DFT results

At the DFT-r2SCAN level, SrCaPt$_2$Zn (space group Imm2, No. 44) (remark: without LO-TO splitting) shows a highest phonon wavenumber at q = 0 (without LO–TO splitting) of 201 cm-1.
At the HISS level, ZnCrF6 (space group R-3) (+2.4% uniaxial strain along [0001], other dimensions held) (remark: without LO-TO splitting) shows a highest phonon wavenumber at q = 0 (without LO–TO splitting) of 690 cm-1.
According to DFT-PBEsol, SrGeF$_6$ (space group Fm$\bar{3}$m, No. 225) (-1.2% biaxial strain in the (111) plane) (remark: without LO-TO splitting) has a highest phonon wavenumber at q = 0 (without LO–TO splitting) of 639 cm-1.
According to DFT (LDA), YPb$_2$ (space group Cmcm, No. 63) (+1.5% biaxial strain in the (100) plane) (remark: without LO-TO splitting) has a highest phonon wavenumber at q = 0 (without LO–TO splitting) of 157 cm-1.
According to DFT-r2SCAN, Fe$_7$Al$_2$ (space group P$\bar{3}$m1, No. 164) (at 9 GPa) (remark: without LO-TO splitting) has a highest phonon wavenumber at q = 0 (without LO–TO splitting) of 380 cm-1.
At the SevenNet-0 (machine-learned potential) level, MnRh$_2$Al$_3$ (space group P4/mmm, No. 123) (-1.5% biaxial strain in the (001) plane) (remark: without LO-TO splitting) shows a highest phonon wavenumber at q = 0 (without LO–TO splitting) of 367 cm-1.
According to PET-OMat-S (machine-learned potential), Ge$_3$S$_2$BrCl (space group Cm, No. 8) (remark: without LO-TO splitting) has a highest phonon wavenumber at q = 0 (without LO–TO splitting) of 299 cm-1.
According to DFT-PBEsol, orthorhombic LiMgN (remark: without LO-TO splitting) has a highest phonon wavenumber at q = 0 (without LO–TO splitting) of 610 cm-1.
At the r2SCAN+D3(BJ) level, SrCaI$_4$ (space group P2/m, No. 10) (+1% biaxial strain in the (100) plane) (remark: without LO-TO splitting) shows a highest phonon wavenumber at q = 0 (without LO–TO splitting) of 189 cm-1.
According to DFT-PBEsol, Ra$_3$Sr$_3$S$_2$O$_4$ (space group P$\bar{1}$, No. 2) (remark: without LO-TO splitting) has a highest phonon wavenumber at q = 0 (without LO–TO splitting) of 363 cm-1.
According to DFT-PBEsol, anti-Ruddlesden–Popper Ca$_4$As$_2$O (remark: without LO-TO splitting) has a highest phonon wavenumber at q = 0 (without LO–TO splitting) of 430 cm-1.
According to SevenNet-l3i5 (machine-learned potential), NbRh (space group P4/mmm) (+1.6% biaxial strain in the (100) plane, other dimensions held) (remark: without LO-TO splitting) has a highest phonon wavenumber at q = 0 (without LO–TO splitting) of 131 cm-1.